DFT results

- amorphous Al2O3 with 7.2 OH per nm², reaction O-[C4H12NSi]* + MoO2(acac)2 → O-MoO(acac)2(O[C4H12NSi])* (MoO2(acac)2 = bis(acetylacetonato)dioxomolybdenum) at a full inhibitor layer of bis(dimethylamino)dimethylsilane (bound by SiMe2(NMe2)2 + H* → SiC4H12N* + C2H7N; 1.8 per nm²), less one molecule per cell,, 1.11 nm² cell: HSE06-D3(BJ)//r2SCAN+rVV10 (remark: not checked against measurements; one patch of a glass that a learned potential made; the slab has a lower form) reaction energy with the products still adsorbed, referenced to the separated reactants -1.11 eV
- bare Cu(100) slab, MoCl5 adsorbed on a full inhibitor layer of (dimethylamino)trimethylsilane (bound by SiMe3(NMe2) → SiC5H14N* + ½ H2; 2.0 per nm²), surface cell area 1.01 nm²: optB88-vdW//r2SCAN+rVV10 (remark: not checked against measurements; the adsorbed precursor is ionized, so this holds only at about one per cell) molecular E_ads, negative for exothermic adsorption -1.69 eV
- hydroxylated m-ZrO2(-111) with 4.5 nm⁻² bridging OH, after O-H* + MoO2Br2 → O-MoO2Br* + HBr, reaction MoO2Br* + H2 → MoHOBr(OH)*, 1.33 nm² supercell, gas pressure 10 Pa: transition-state theory on ωB97M-V//r2SCAN+rVV10 (remark: not checked against measurements; the product can fall back, so it assumes a further step that takes 1 s; with estimated vibrations) log10(r_net / s⁻¹) per site at 150 °C, competing reactions neglected -17.9, log10(r_net / s⁻¹) per site at 250 °C, competing reactions neglected -14.2, log10(r_net / s⁻¹) per site at 350 °C, competing reactions neglected -13.4, log10(r_net / s⁻¹) per site at 450 °C, competing reactions neglected -13.2
- amorphous WO3 with 4.1 OH per nm² (a model of tungsten's native oxide), reaction O-H* + Ru(EtCp)2 → O-Ru(EtCp)* + EtCpH (Ru(EtCp)2 = bis(ethylcyclopentadienyl)ruthenium) at a full inhibitor layer of 3-hexyne (bound by hexyne + H* → C6H11*; 2.7 per nm²), less one molecule per cell,, 1.46 nm² cell: rev-vdW-DF2//r2SCAN+rVV10 (remark: not checked against measurements; from a constrained structure, not a true saddle; one patch of a glass that a learned potential made) transition-state energy referenced to the reactants at infinite separation 1.23 eV, activation barrier relative to the adsorbed state 2.08 eV, ΔE‡ shift of the TS level by the inhibitor (inhibited − uninhibited, best site on each) 1.23 eV
- hydrogen-terminated silicon (100) (2×1, one hydrogen per dimer atom) compared to amorphous HfO2 with 6.7 OH groups per square nanometer, initial uptake of MoO2Cl2 with no inhibitor, precursor gas at 10 Pa: transition-state theory on optB88-vdW//r2SCAN+rVV10 (no better than guessing on published processes) (remark: r2SCAN+rVV10 missed its lab check on sticking probabilities; first steps on ideal surfaces, not a film's selectivity; one patch of a glass that a learned potential made; the limits are for a further step that takes 1 s or no time; this approach missed its lab check on selectivity; uptake on H-terminated Si may be too low) lower bound for the base-10 logarithm of the ratio of uptake rates on H-passivated Si versus HfO2 at 250 °C -10.2, lower bound for the base-10 logarithm of the ratio of uptake rates on H-passivated Si versus HfO2 at 400 °C -8.7, lower bound for the base-10 logarithm of the ratio of uptake rates on H-passivated Si versus HfO2 at 550 °C -7.6, upper limit of log10 selectivity (ratio of uptake rates) for H-terminated Si over HfO2 at 250 °C -7.0, upper limit of log10 selectivity (ratio of uptake rates) for H-terminated Si over HfO2 at 400 °C -6.4, upper limit of log10 selectivity (ratio of uptake rates) for H-terminated Si over HfO2 at 550 °C -5.9
- (101)-oriented α-cristobalite SiO2 with surface Si–H species at an areal density of 4.9 nm⁻², reaction Si-H* + Hf(MeCp)2Me(OMe) → Si-Hf(MeCp)2(OMe)* + CH4 (Hf(MeCp)2Me(OMe) = methoxo(methyl)bis(methylcyclopentadienyl)hafnium), 1.63 nm² supercell, gas pressure 10 Pa: transition-state theory on r2SCAN+rVV10 (remark: this method missed its lab check on sticking probabilities; with estimated vibrations) log10 of the forward prefactor in s⁻¹ at 250 °C, with the adsorbed state as the initial state 10.0, log10 of the surface reaction rate constant relative to the adsorbed state, k in s⁻¹, T = 250 °C -6.5
- β-Mo2N-type W2N(001), tetragonal, bare, inhibitor layer of (dimethylamino)trimethylsilane (bound by SiMe3(NMe2) → SiC5H14N* + ½ H2), surface cell area 1.46 nm², 0.7 molecules nm⁻²: r2SCAN+rVV10 (remark: the slab has a lower form) fraction of the surface shadowed by the molecules' van der Waals spheres 0.30, largest pinhole diameter 9.5 Å, average layer height above the surface, taken at the molecules' uppermost atoms 5.0 Å
- bare W(110) slab, reaction MoO2(acac)2 → C10H13MoO6* + H* (by C-H scission; MoO2(acac)2 = bis(acetylacetonato)dioxomolybdenum) at a full inhibitor layer of acetylacetone (enol) (bound by Hacac → C5H7O2* + ½ H2; 2.7 per nm²), 1.48 nm² supercell, gas pressure 10 Pa: transition-state theory on rev-vdW-DF2//r2SCAN+rVV10 (remark: not checked against measurements; with estimated vibrations) log10 of the surface reaction rate constant relative to the adsorbed state, k in s⁻¹, T = 250 °C -3.1
- non-crystalline HfO2 with 6.7 surface OH groups per square nanometer, reaction O-H* + MoO2Cl2 → O-MoO2Cl* + HCl at a full inhibitor layer of bis(dimethylamino)dimethylsilane (bound by SiMe2(NMe2)2 + H* → SiC4H12N* + C2H7N; 1.7 per nm²), 1.19 nm² supercell, gas pressure 10 Pa: transition-state theory on r2SCAN+rVV10 (remark: not checked against measurements; a structure isn't fully relaxed; from a constrained structure, not a true saddle; one patch of a glass that a learned potential made; with estimated vibrations) log10(r_net / s⁻¹) per site at 250 °C, competing reactions neglected 4.2, log10(r_net / s⁻¹) per site at 400 °C, competing reactions neglected 4.1, log10(r_net / s⁻¹) per site at 550 °C, competing reactions neglected 3.9
- OH-terminated a-MoO3 (4.1 OH/nm²) as a model for molybdenum native oxide, reaction O-H* + MoO2Cl2 → O-MoO2Cl* + HCl at a full inhibitor layer of pyridine (bound by pyridine → C5H4N* + H*; 2.0 per nm²), less one molecule per cell,, 1.46 nm² supercell, gas pressure 10 Pa: transition-state theory on HSE06-D3(BJ)//r2SCAN+rVV10 (remark: not checked against measurements; a lower path may exist; a structure isn't fully relaxed; from a constrained structure, not a true saddle; its electronic state is in doubt; one patch of a glass that a learned potential made; the constraint may raise the top; with estimated vibrations) log10(r_net / s⁻¹) per site at 250 °C, competing reactions neglected -3.5, log10(r_net / s⁻¹) per site at 400 °C, competing reactions neglected -3.0, log10(r_net / s⁻¹) per site at 550 °C, competing reactions neglected -2.6
- bare Mo(110), reaction MoO2Cl2 → MoO2Cl2* (between the inhibitors) at a full inhibitor layer of butanethiol (bound by BuSH → C4H9S* + ½ H2; 5.9 per nm²), 1.54 nm² cell, gas at 10 Pa: transition-state theory on r2SCAN+rVV10 (remark: not checked against measurements; from a constrained structure, not a true saddle; the adsorbed precursor is ionized, so this holds only at about one per cell; the inhibitors move aside, over an unknown barrier; the top may be a constrained point on the way into the layer; with estimated vibrations) log10 of the forward prefactor in s⁻¹ at 400 °C, with the adsorbed state as the initial state 12.2
- bare Pt(111) slab, reaction Ru(cymene)(chd) → C16H21Ru* + H* (by C-H scission; Ru(cymene)(chd) = (1,3-cyclohexadiene)(p-cymene)ruthenium), surface cell area 1.07 nm²: r2SCAN+rVV10 (remark: this method missed its lab check on barriers; a higher saddle may lie on the way; crowded by its periodic images; its electronic state is in doubt) transition-state energy referenced to the reactants at infinite separation -2.46 eV
- bare Ru(0001) slab, reaction MeSO3H → O3SMe* + H* (by O-H scission; MeSO3H = methanesulfonic acid), surface cell area 1.01 nm²: rev-vdW-DF2//r2SCAN+rVV10 (remark: not checked against measurements) reaction energy with the products still adsorbed, referenced to the separated reactants -2.37 eV
- TiN(111) fully covered by NH groups sitting where the next N atoms would be, reaction N-H* + RuCp2 → N-Ru(C5H5)* + CpH (RuCp2 = bis(cyclopentadienyl)ruthenium), 0.93 nm² supercell, gas pressure 10 Pa: transition-state theory on r2SCAN+rVV10 (remark: this method missed its lab check on sticking probabilities) Arrhenius activation energy for reaction from the adsorbed state (250 °C) 3.02 eV, log10 of the forward prefactor in s⁻¹ at 250 °C, with the adsorbed state as the initial state 13.6, log10 of the surface reaction rate constant relative to the adsorbed state, k in s⁻¹, T = 250 °C -15.4, log10(k_rev/s⁻¹) at 250 °C 7.5, log10 of the reaction probability at 250 °C -26.7
- native cobalt oxide, modelled as wurtzite CoO(0001) with 5.7 bridging OH/nm², reaction [C4H9O3P]* + HfCl4 → Cl* + [C4H9O3P]HfCl3* at a full inhibitor layer of butylphosphonic acid (bound by BuPO3H2 → PC4H10O3* + H*; 2.8 per nm²), less one molecule per cell,, surface cell area 1.40 nm²: r2SCAN+rVV10 (remark: not checked against measurements; from a constrained structure, not a true saddle) transition-state energy referenced to the reactants at infinite separation -2.09 eV, activation barrier relative to the adsorbed state 0.99 eV
- Si(100)-(2×1) with two H per dimer, one on each dimer atom, reaction Si-H* + Mo(NtBu)2(NMe2)2 → Si-NMe2* + MoH(NtBu)2(NMe2) (Mo(NtBu)2(NMe2)2 = bis(tert-butylimido)bis(dimethylamido)molybdenum), surface cell area 2.36 nm²: rev-vdW-DF2//r2SCAN+rVV10 (remark: not checked against measurements) reaction energy with the products still adsorbed, referenced to the separated reactants -0.37 eV, overall reaction energy, separated reactants to separated products 0.06 eV, energy of desorption of the volatile product 0.42 eV
- amorphous Si3N4 with 4.3 NH2 and 4.3 NH per nm², reaction N-H* + Ru(tmm)(CO)3 → N-Ru(CO)3(tmm·H)* (Ru(tmm)(CO)3 = tricarbonyl(trimethylenemethane)ruthenium) at a full inhibitor layer of octylphosphonic acid (bound by OctPO3H2 + NH2* → PC8H18O3* + NH3; 4.3 per nm²), less one molecule per cell,, 1.16 nm² cell, gas at 10 Pa: transition-state theory on ωB97M-V//r2SCAN+rVV10 (remark: not checked against measurements; a lower path may exist; energies may be too low, as the slab itself rearranged; from a constrained structure, not a true saddle; its edge-sharing tetrahedra may be unusually reactive; one patch of a glass that a learned potential made; the final products' energy is unknown; the reference layer relaxed to a lower form; the slab has a lower form; with estimated vibrations) log10(r_net / s⁻¹) per site at 150 °C, competing reactions neglected -63.3, log10(r_net / s⁻¹) per site at 250 °C, competing reactions neglected -51.3, log10(r_net / s⁻¹) per site at 350 °C, competing reactions neglected -43.1
- O-MoOCl3*-bearing amorphous TiO2 surface with 4.1 OH per nm², made by O-H* + MoOCl4 → O-MoOCl3* + HCl, reaction MoOCl3* + H2 → MoHCl3(OH)*, surface cell area 1.46 nm²: r2SCAN+rVV10 (remark: one patch of a glass that a learned potential made) H–O separation at the saddle point for the bond that forms 1.24 Å, Mo–H separation at the saddle point for the bond that forms 1.87 Å, H-H distance at the transition state, for a bond that the reaction breaks 1.05 Å, lower limit on the imaginary-mode wavenumber at the TS 1631 cm^-1
- O-MoOF3*-bearing amorphous Ta2O5 surface with 4.7 OH per nm², made by O-H* + MoOF4 → O-MoOF3* + HF, reaction MoOF3* + H2 → MoHF3(OH)*, surface cell area 1.27 nm²: r2SCAN+rVV10 (remark: one patch of a glass that a learned potential made; the precursor's own reaction is doubtful; the slab has a lower form) H–O bond length of the newly formed bond in the product 0.96 Å, Mo–H bond length of the newly formed bond in the product 1.66 Å
- bare Ir(111) slab, reaction MoF6 → MoF5* + F*, 1.02 nm² supercell, gas pressure 10 Pa: transition-state theory on optB88-vdW//r2SCAN+rVV10 (remark: r2SCAN+rVV10 missed its lab check on sticking probabilities; a higher saddle may lie on the way; the product is barely a minimum; the saddle may be that of another motion) log10(k_rev/s⁻¹) at 250 °C 11.9